{"formula": "Ga-substituted polar orthorhombic Hf₀.₅Zr₀.₅O₂ with Ga on 12.5% of cation sites and 3.12% of the O sites vacant to compensate it", "case": "(111) film, 0% biaxial strain, Hf₁₄Zr₁₄Ga₄O₆₂ SQS cell, homogeneous polarization switching via Pbcm with O crossing the cation planes", "xc": "r²SCAN+rVV10", "remark": "includes an atom's hop to another site", "cell volume per cation at the saddle point [Å3]": 32.61, "theoretical band gap E_g (at the transition state) [eV]": 4.0}
{"formula": "ferroelectric o-phase (Pca21) Hf₀.₅Zr₀.₅O₂ (001) layer between two grounded Ti-terminated TiN (111) contacts", "case": "8 cation planes thick, ordered alloy, rock-salt TiN strained to fit the film, single domain, polarization counted from cubic fluorite, with Ge in place of all the outermost cations at its top interface, polarized away from the top interface", "xc": "PBEsol with a finer k-mesh on r²SCAN+rVV10 geometries", "remark": "the same calculation in HSE06 missed its lab check; an interface reacted; the film became distorted at an interface", "electron Schottky barrier height with polarization pointing away from the interface [eV]": 2.10, "electron Schottky barrier height with polarization pointing toward the interface [eV]": 0.37, "hole SBH at the interface on the tail side of the polarization vector [eV]": 1.97, "Φ_p (P pointing toward the interface) [eV]": 3.70}
{"formula": "α-cristobalite SiO2(101) with 4.9 single silanols per nm²", "case": "reaction O-H* + Ta(OMe)5 → O-Ta(OMe)4* + MeOH (first ligand exchange), 1.63 nm² cell", "xc": "HSE06-D3(BJ)//r²SCAN+rVV10", "remark": "not checked against measurements", "E_ads before reaction (negative = bound) [eV]": -1.41, "reaction energy from separated reactants to separated products [eV]": -1.02, "reaction energy from separated reactants to separated products at the most favorable site found [eV]": -1.27, "relative energy of the adsorbed product state before desorption (separated reactants = 0) [eV]": -1.93, "desorption energy E_des of the gaseous product [eV]": 0.91}
{"formula": "InAlP2", "sg": "P-4m2", "case": "B on In's site", "xc": "DD-RSH-CAM", "sole stable charge state [e]": 0.00}
{"formula": "reaction Sc(N(CH3)2)3* → Sc(CH3NCH2)(N(CH3)2)2* + H* on Al/Sc-terminated Al3Sc(111) precovered with 6.9 CH3 per nm²", "case": "lateral cell area: 2.03 nm²", "xc": "rev-vdW-DF2", "remark": "this method missed its lab check on clean surfaces' barriers", "intrinsic activation energy of the surface step, from the adsorbed reactant [eV]": 1.29, "apparent activation barrier, referenced to the gas-phase reactant [eV]": 0.08}
{"formula": "clean InAs(110) surface", "case": "Hf atom (in C6H18HfN3; bonded to 3 N, and to As of the surface) of the adsorbed product of the step Hf(NMe2)4 → Hf(NMe2)3* + NMe2*, coverage 0.64 × 10¹⁴ cm⁻²", "xc": "r²SCAN on r²SCAN+rVV10 geometries", "remark": "the product may have lower forms", "net Bader charge of the hafnium atom in the ground state [e]": 2.19, "q_Bader(Hf) with the core hole (hole charge included) [e]": 2.09, "screening electrons gained by the adsorbate with the core hole (Bader count, which overstates charge transfer)": 0.38}
{"formula": "aluminum arsenide", "sg": "F-43m", "case": "isotropic in-plane tensile strain, (100) orientation, out-of-plane lattice spacing optimized", "xc": "PBEsol", "remark": "not checked against measurements", "ideal biaxial strength (first maximum of the true stress) [GPa]": 10.4, "biaxial ε_eng at σ_peak [%]": 18}
{"formula": "monoclinic hafnium oxide", "sg": "P2₁/c", "case": "vacancy-C pair (V_{O}–C_{O}), first O site 4-coordinate by Hf, mean 2.20 Å, second O site 3-coordinate by Hf, mean 2.08 Å, spin-only moments 1 μB (charge -1) and 0 μB (charge -2), charge -2 in a higher-lying local minimum", "xc": "DD-r²SCAN", "remark": "the host also self-traps holes; such values missed their lab check", "vertical transition energy for radiative hole capture, initial charge state -2 [eV]": 4.49, "vertical photoionization energy for hole emission from charge state -1 [eV]": 6.43}
{"formula": "amorphous phase of In-Ga-Zn-O with 2:1:3 cation stoichiometry", "case": "O atom (bonded to 1 In, 1 Ga and 2 Zn; 2.72 Å from the defect) at an O vacancy (charge 0; the missing O was bonded to 2 In, 1 Ga and 1 Zn; nearest metals In at 2.3 Å, In at 2.4 Å, Zn at 2.5 Å, Ga at 3.0 Å and Zn at 3.2 Å)", "xc": "HSE06 on r²SCAN geometries", "remark": "such values missed their lab check; a learned potential made the glass; the sign means little, as η is near 1", "electric quadrupole coupling constant C_Q of the O-17 nucleus [MHz]": -2.60}
{"formula": "alpha-bismuth selenide", "case": "Bi-site Hf", "xc": "HSE06 + a hydrogenic model with r²SCAN's band mass", "remark": "spin-orbit coupling matters here, and is left out; less sure for a partly filled d or f shell; this method missed its lab check", "(+/0) thermodynamic transition level above the valence band edge [eV]": 0.84, "(+/0) thermodynamic transition level below the conduction band edge [eV]": 0.00}
{"formula": "(100) surface of β-ZrF₄", "case": "ligand transfer F* + SiBr4 → Br* + SiFBr3, which hands Br to a top Zr atom (originally bonded to 6 F), A = 1.54 nm² per surface cell", "xc": "RPBE//r²SCAN+rVV10", "remark": "not checked against measurements", "reactant adsorption energy before reaction (negative means binding) [eV]": 0.70, "reaction energy with products still adsorbed, relative to the separated reactants [eV]": 0.72, "reaction energy from the separated reactants to the separated products, in the surface's lowest form found [eV]": -0.04}
{"formula": "sphalerite (zinc sulfide)", "case": "Zn-site Fe", "xc": "r²SCAN with HSE06 band edges", "remark": "such peaks were too low in GaN; this method missed its lab check on levels", "free-to-bound emission peak (radiative electron capture, initial q = +1) [eV]": 2.03}
{"formula": "clean InP(110) surface", "case": "I atom (bonded to In of the surface) of reacted SiH2I2 (split into H2ISi (on In and P) and I (on In)), coverage 0.68 × 10¹⁴ cm⁻²", "xc": "r²SCAN ΔSCF on r²SCAN+rVV10 geometries", "remark": "its lab check passed, but had no case like this; other products may be lower", "I 3d5/2 binding energy (referenced to the vacuum level of the adsorbate-free surface, calibrated to one measured line) [eV]": 623.79}
{"formula": "SiH₂Cl₂ adsorbed on Si-terminated Mo₃Si(110) precovered with 17.0 O per nm²", "case": "lateral cell area: 1.35 nm²", "xc": "rev-vdW-DF2", "remark": "this method missed its lab check on clean surfaces; the surface itself rearranges; the layer rearranges into a lower form than its reference; it may split as it lands; an adsorbed state may be short-lived; the search may have missed a lower arrangement of the layer; may include a further rebuilding of the surface; it binds differently on the clean surface", "change in adsorbate binding energy from the clean surface (positive = weakened, negative = strengthened) [eV]": 1.14}
{"formula": "gallium nitride", "case": "Sc-Ca pair (Sc_{Ga}–Ca_{Ga}), spin-1/2 center with charge 0 and roughly C1 symmetry", "xc": "HSE06", "spin population summed over all Ca atoms [electrons]": 0.04, "spin population summed over all Ga atoms [electrons]": -0.02, "spin population summed over all N atoms [electrons]": 0.98, "spin population summed over all Sc atoms [electrons]": 0.00}
{"formula": "Al(EtCp)Cl adsorbed on Al-terminated Ni2Al3(10-11)", "xc": "RPBE//rev-vdW-DF2", "remark": "the same calculation in rev-vdW-DF2 missed its lab check", "formation energy relative to Al(s), CH₄(g), HCl(g) and H₂(g) [eV]": 6.42}
{"formula": "surface-hydroxylated α-Al₂O₃(0001) with bridge-bonded OH at an areal density of 15.3 nm⁻²", "case": "band of the bend of OH bonded to two Al (mixed with the Si-O stretch of O bonded to two Al and Si; the higher in wavenumber of 2 such; 7 modes per cell) at the reacting site before the step O-SiMe3* + ZnEt2 → O-ZnEt* + SiMe3Et (earlier: SiMe3(NMe2) binds at O-H and loses NMe2 as HNMe2), A_cell = 1.4 nm²", "xc": "PBEsol", "remark": "not checked against measurements", "IR intensity per cell with the field normal to the surface [km/mol]": 260}
{"formula": "interstitial H near the interface of amorphous La2O3 on amorphous HfO2", "case": "0.1 Å into the amorphous La2O3 from interface 1, bonded to 1 O at charge +1, bonded to 1 Hf + 2 La at charge -1", "xc": "HSE06", "remark": "one site in one model; the H stays a proton, with its electrons on the stack's own atoms; this method missed its lab check", "isotropic 177Hf hyperfine splitting constant of the atom bearing the most spin density, in the 0 charge state [MHz]": -29.1}
{"formula": "C", "sg": "Fd-3m", "case": "Mg on C's site next to N on C's site, charge 0, spin 1/2, about Cs symmetry, nucleus: C with 4 C at 1.52 to 1.55 Å, 2.3 Å from the atom with the most spin, mean of 2 alike", "xc": "r²SCAN on HSE06 geometries", "spin density integrated over the atom's Voronoi cell [electrons]": 0.039}
{"formula": "MnCl₂ (10-14)", "case": "reaction MnI2* → Mn vacancy + MnI2(g) at a top Mn atom (originally bonded to 5 Cl), A = 1.58 nm² per surface cell", "xc": "rev-vdW-DF2//r²SCAN+rVV10", "remark": "not checked against measurements", "desorption energy (E_des) of the etch product [eV]": 2.31}
{"formula": "amorphous phase of In-Ga-Zn-O with 3:2:1 cation stoichiometry", "case": "Ga atom (bonded to 4 O; 3.48 Å from the defect) at an O vacancy (charge +2; the missing O was bonded to 1 In, 2 Ga and 1 Zn; nearest metals Zn at 2.4 Å, Ga at 2.5 Å, In at 2.8 Å, Ga at 2.9 Å and Ga at 3.5 Å)", "xc": "r2SCAN", "remark": "such values missed their lab check; a learned potential made the glass", "⁷¹Ga C_Q [MHz]": 3.2, "EFG asymmetry parameter η": 0.33}
{"formula": "clean silicon (111) surface with its 2×2 adatom–rest-atom reconstruction", "case": "C atom (bonded to 2 O and C, and to Si of the surface) of intact adsorbed acetic acid, coverage 0.65 × 10¹⁴ cm⁻²", "xc": "HSE06 ΔSCF on r²SCAN+rVV10 geometries", "remark": "not checked against measurements; the real surface's full reconstruction is left out; at best metastable, as a reacted form is lower; a bond of the surface opens", "C 1s binding energy shift relative to C bonded to 2 O and C in gas-phase AcOH [eV]": -3.44}
{"formula": "amorphous Zr2Al2O7", "case": "one Ne atom, at one cell's lowest site, centred 2.55 Å from the nearest atom of the undisturbed glass, closest contact Ne to O 2.61 Å", "xc": "PBE0-D3(BJ) on r²SCAN+rVV10 geometries", "remark": "not checked against measurements; a learned potential made the glass", "incorporation energy E_inc (free-gas reference, negative means bound) [eV]": 0.42}
{"formula": "CH2C(O)CHC(CH)O adsorbed on Ir(100)", "xc": "optB88-vdW//rev-vdW-DF2", "remark": "the same calculation in rev-vdW-DF2 missed its lab check", "energy of formation from CH₄(g), H₂O(g) and H₂(g) [eV]": 4.42}
{"formula": "gas-phase oxidative addition CuCp + SiH2Cl2 → Cu(SiH2Cl)CpCl", "xc": "ωB97M-V//ωB97X-D3(BJ)", "Eckart tunneling coefficient of the highest-lying transition state at 100 °C": 1, "Eckart tunneling coefficient of the highest-lying transition state at 200 °C": 1, "Eckart tunneling coefficient of the highest-lying transition state at 300 °C": 1, "Eckart tunneling coefficient of the highest-lying transition state at 400 °C": 1}
{"formula": "aluminum (111) (clean starting surface, added oxygen coverage 1.2 nm⁻²)", "case": "recoil ejection of Al from the surface, 0 K, 0.83 nm² cell, one trajectory: Al kicked outward along the normal with 5.224 eV, 9 Al-Al and 1 Al-O bonds to the surface, 0.76 Å below the topmost atom", "xc": "r²SCAN molecular dynamics", "height of the Al atom above its initial position at 8.76 fs [Å]": 0.53, "height of the Al atom above its initial position at 18.08 fs [Å]": 1.06, "height of the Al atom above its initial position at 26.19 fs [Å]": 1.51, "height of the Al atom above its initial position at 36.62 fs [Å]": 2.04, "height of the Al atom above its initial position at 48.27 fs [Å]": 2.58, "height of the Al atom above its initial position at 59.4 fs [Å]": 3.02}
{"formula": "Sb monomer at a close-packed step on Nb(110)", "xc": "PBEsol", "remark": "the same calculation in r2SCAN+rVV10 missed its lab check on barriers", "terrace migration energy for hopping, upper terrace [eV]": 0.363, "energy barrier for hops parallel to the step, at its lower edge [eV]": 0.581, "descent saddle-point energy for the hop mechanism, relative to the upper-edge adsorption site [eV]": 1.094, "step-edge (Ehrlich–Schwoebel) barrier for interlayer hopping, descent saddle minus terrace saddle [eV]": 0.747, "exchange barrier for interlayer transport down the step, measured from the upper-edge site [eV]": 0.701, "saddle-point energy for step descent by exchange relative to the terrace-diffusion saddle point [eV]": 0.354}
{"formula": "[Co(C₆H₁₈N₄)(H₂O)₂]²⁺ in aqueous solution", "case": "octahedral, quartet, ligand bound by 4 amine N; ligand, in any protonation state: triethylenetetramine", "xc": "ωB97M-V/SMD//B3LYP-D4 with no outer waters", "IAO partial charge of Co [e]": 1.34, "intrinsic atomic orbital charge on the triethylenetetramine ligand [e]": 0.50, "mean q_IAO per H₂O ligand [e]": 0.08, "max q_IAO(H) [e]": 0.431, "atomic spin population of cobalt": 2.75}
{"formula": "C-type (bixbyite) In₂O₃(111) without adsorbates", "case": "I atom (bonded to 2 In of the surface) of reacted SiH2I2 (split into H2ISi (on O) and I (on In)), coverage 0.56 × 10¹⁴ cm⁻²", "xc": "PBEsol ΔSCF on r²SCAN+rVV10 geometries", "remark": "not checked against measurements; other products may be lower", "E_B(I 3d5/2) − E_B(I 3d5/2, I bonded to Si in SiH₂I₂ gas) [eV]": -2.03}
{"formula": "La interstitial in a-Ta₃N₅", "case": "E_F = E_g/2 above the VBM", "xc": "HSE06 on r²SCAN geometries", "remark": "not checked against measurements; a learned potential made the glass", "q of the most stable charge state [e]": 3}
{"formula": "hafnium silicate", "sg": "I4₁/amd", "case": "Si-Si pair (Si_{Hf}–Si_{Hf}), lowest-energy structure taken separately for each charge", "xc": "HSE06", "remark": "the supercell may bias an open shell's anisotropy; not checked against measurements", "change in formation energy per unit tensile biaxial strain in the (001) plane for charge state +1 with the Fermi level at the valence band maximum [meV/%]": -117, "lowest slope of formation energy vs. tensile strain among defect orientations, uniaxial stress along [100], charge +1, Fermi level at the valence band maximum [meV/%]": -60, "max. dE_f/dε over orientations (uniaxial stress ∥ [100], tensile ε > 0, q = +1, E_F = E_VBM) [meV/%]": -51}
{"formula": "amorphous SiO₂ with one OH group per six Si atoms (Si₃₆O₇₅H₆ model)", "case": "reaction Si-OH + HBr → Si-Br + H2O of one molecule with one Si-OH bond, local geometry of one 1.61 Å bond selected for an energetically low transition state: target Si linked to 4 O, outgoing O to 1 H and 1 Si at 125° relative to the reacting bond", "xc": "r²SCAN on r²SCAN+rVV10 geometries", "remark": "barely checked against measurements; the glass is a bond-switching model; probably about 0.2 eV too low, to judge by coupled cluster on molecules; the highest of 2 saddles", "ΔE‡ (relative to the separated gas molecule and glass) [eV]": 0.93, "barrier height from the molecule's lowest-energy configuration adjacent to the bond [eV]": 0.79}